| Compound | Symmetry | System | Theory | Remark | Result |
|---|---|---|---|---|---|
| CrCo3S4 | P-43m | - | r2SCAN | - | DOS within ~0.4 eV of E_F 0.920 states/eV per atom |
| WCr4Al | F-43m, no. 216 | neutral W on the Cr site, 24-atom supercell | SCAN+rVV10 | - | DOS within ~0.4 eV of E_F 0.581 states/eV per atom |
| In3S4 | I41/amd, no. 141 | Cd dopant on an In site (6-fold site), 1-in-12 replacement | r2SCAN | - | DOS within ~0.4 eV of E_F 0.275 states/eV per atom |
| CoCuAl2 | Fm-3m | Li substituting for Cu, 1 in 8 | BEEF-vdW | - | DOS within ~0.4 eV of E_F 0.535 states/eV per atom |
| La2ZnSi | P21/m, no. 11 | - | HISS | - | DOS within ~0.4 eV of E_F 0.682 states/eV per atom |
| 6R-TaSe2 | - | - | r2SCAN | - | DOS within ~0.4 eV of E_F 0.536 states/eV per atom |
| ScCo2 | Fd-3m, no. 227 | neutral vacant Sc site, 24-atom supercell | PBEsol+SOC | - | DOS within ~0.4 eV of E_F 1.245 states/eV per atom; total spin moment m_s of the cell 16.14 μ_B; highest spin magnetic moment among all atomic sites 1.355 μ_B; magnitude of the largest atomic orbital magnetic moment 0.092 μ_B |
| HfTi6SiC4 | P-6m2, no. 187 | Zr dopant on a Ti site (site 2 of 3), 1-in-24 replacement | HSE06 | - | DOS within ~0.4 eV of E_F 0.316 states/eV per atom |
| La2RuNi3Si4 | P-4m2, no. 115 | - | HISS | - | DOS within ~0.4 eV of E_F 0.302 states/eV per atom; VRH shear modulus G 87.50 GPa; Hill Young's modulus E_H 216.3 GPa; single-crystal elastic constant C11 275.3 GPa; single-crystal elastic constant C12 71.51 GPa; single-crystal elastic constant C13 94.03 GPa |
| Co5Pd4Ni | P3m1 | Pt substituting for Co (site 3 of 5), 20% Pt | PBEsol | - | DOS within ~0.4 eV of E_F 1.079 states/eV per atom; DOS spin polarization near E_F -59.17 %; total spin moment m_s of the cell 9.652 μ_B; highest spin magnetic moment among all atomic sites 1.990 μ_B |
| Sc2CuGe2 | C2/m, no. 12 | W dopant on a Sc site (15-fold site), 1-in-12 replacement | PBEsol | - | DOS within ~0.4 eV of E_F 0.499 states/eV per atom |
| YCuSi | P63/mmc, no. 194 | Ge dopant on a Si site, 1-in-8 replacement | LDA | - | DOS within ~0.4 eV of E_F 0.465 states/eV per atom |
| ZrCoZn4 | Pmma, no. 51 | - | LDA | - | DOS within ~0.4 eV of E_F 0.515 states/eV per atom |
| Hf2TaNbC4 | I4/mmm, no. 139 | Si dopant on a C site (next to 4 Hf, 1 Nb and 1 Ta), 1-in-16 replacement | r2SCAN+SOC | - | DOS within ~0.4 eV of E_F 0.278 states/eV per atom |
| Ru3Pd2Ni3Ge8 | Pm, no. 6 | neutral Ge on the Ni site (site 2 of 3), 32-atom supercell | PBEsol | - | DOS within ~0.4 eV of E_F 0.390 states/eV per atom |
| ScTi2Fe3 | P4/mmm, no. 123 | W dopant on a Ti site, 1-in-8 replacement | r2SCAN+rVV10 | - | DOS within ~0.4 eV of E_F 0.324 states/eV per atom |
| La2PTe | R3m, no. 160 | - | r2SCAN | - | DOS within ~0.4 eV of E_F 0.498 states/eV per atom |
| cubic Laves phase YbPt2 | - | Au dopant on a Pt site, 1-in-16 replacement | PBEsol | doubtful | DOS within ~0.4 eV of E_F 4.511 states/eV per atom |
| CaFeSn3 | I4mm, no. 107 | - | TASK | - | DOS within ~0.4 eV of E_F 0.539 states/eV per atom; DOS spin polarization near E_F -46.10 %; highest spin magnetic moment among all atomic sites 2.534 μ_B |
| NiAgIn4 | P4/mmm, no. 123 | neutral In on the Ni site, 24-atom supercell | HSE06 | - | DOS within ~0.4 eV of E_F 0.297 states/eV per atom |
| Y3ZrRh4 | P4/mmm, no. 123 | Hf dopant on an Y site (14-fold site), 1-in-12 replacement | HSE12 | - | DOS within ~0.4 eV of E_F 0.406 states/eV per atom |
| CePdP | P63/mmc | B substituting for P, 1 in 8 | HSE12s | - | DOS within ~0.4 eV of E_F 0.197 states/eV per atom; DOS spin polarization near E_F 15.11 %; total spin moment m_s of the cell 7.012 μ_B; highest spin magnetic moment among all atomic sites 0.980 μ_B |
| Ir2PtCo3 | P4/mmm, no. 123 | - | rVV10 | - | DOS within ~0.4 eV of E_F 1.333 states/eV per atom; DOS spin polarization near E_F -9.60 %; highest spin magnetic moment among all atomic sites 1.271 μ_B |
| Ca2Ni4ZnP3 | P-4m2 | neutral P-on-Ni antisite (site 1 of 3), 30-atom cell | LDA | - | DOS within ~0.4 eV of E_F 0.465 states/eV per atom |